1. monoclinic Fe$_{2}$SbAsS$_{2}$ (No. 7): DFT (PBE) ΔH$_{f}$ -0.39 eV atom⁻¹
2. cubic Al$_{2}$PtLi (No. 225), neutral aluminum vacancy defect (v$_{Al}$), 32-atom cell, chemical potentials of the pure elements: PET-MAD-S 1.6 (machine-learned potential) formation energy E$_{f}$ 1.46 eV
3. hexagonal WN (No. 186): DFT (PBE) DOS within ~0.4 eV of E$_{F}$ 0.679 states/eV per atom
4. hexagonal Ru$_{3}$Re (No. 194), neutral rhenium on the ruthenium site (Re$_{Ru}$), 24-site supercell, μ_Re at the Re-rich limit: PET-OMAD-S (machine-learned potential) formation energy E$_{f}$ -0.03 eV
5. monoclinic Sn$_{4}$SSe$_{7}$ (No. 6), neutral sulfur on the selenium site (S$_{Se}$) (site 2 of 7), 24-atom cell, chemical potentials of the pure elements: r2SCAN+D3(BJ) formation energy E$_{f}$ -0.18 eV
6. wurtzite AlP, (10-10) face, 16.8 Å slab: DFT (PBE) ionization potential (IP) 5.68 eV
7. ZrN (P63/mmc), Bi substituting for Zr, 1 in 18: DFT (PBEsol) substitution energy E$_{sub}$ 6.71 eV
8. tetragonal B$_{2}$S$_{2}$Te (No. 109), germanium substitutional on boron (Ge$_{B}$), 1/12 substitution: HSE03 (remark: doubtful: the run may have ended in a false, metastable or unconverged electronic or spin state) calculated largest spacing between adjacent energy levels near the Fermi level 1.069 eV, calculated electronic gap between occupied and empty levels 0.000 eV, net spin magnetisation per cell 0.260 μB, largest atomic spin magnetic moment 0.050 μB
9. rhombohedral MoSeTe (No. 160): r2SCAN+D3(BJ) unit cell dimension a 3.421 angstrom, lattice parameter c 20.23 angstrom, crystallographic density D$_{x}$ 7.352 g/cm3, mean NN distance 2.596 angstrom, average distance between Mo and its 6 nearest neighbours 2.624 angstrom
10. trigonal SnGeSi$_{4}$ (No. 156), (11-20) face, 4.0 Å slab, dangling bonds saturated with H: PET-OMat-S (machine-learned potential) surface formation energy with respect to the bulk and H$_{2}$ molecules 0.092 J m-2
11. zinc blende SiGe, (110) face, 5.9 Å slab, dangling bonds saturated with H: DFT (r2SCAN) ionization potential (IP) 4.84 eV
12. rhombohedral YTlS$_{2}$ (No. 166), neutral interstitial copper (Cu$_{i}$), 28-atom cell, chemical potentials of the pure elements: DFT (PBEsol) formation energy E$_{f}$ 1.66 eV
13. PbGeS$_{2}$, sheet: SevenNet-l3i5 (machine-learned potential) (remark: doubtful: the cell and its end members may not have kept one structure) ΔE$_{mix}$ vs. isostructural 2D PbS and 2D GeS 25.02 meV atom⁻¹
14. rhombohedral Al$_{2}$AsSb (No. 160): PET-OMat-S (machine-learned potential) ΔH$_{f}$ -0.28 eV atom⁻¹
15. triclinic PbSiGe$_{2}$ (No. 1), neutral lead vacancy defect (v$_{Pb}$) (site 2 of 2), periodic cell with 32 atoms: DFT (r2SCAN) DOS within ~0.4 eV of E$_{F}$ 0.257 states/eV per atom
16. Hg2SeTe (R3m), (11-20) surface, 4.6 Å film: DFT (r2SCAN) surface formation energy 0.12 J m-2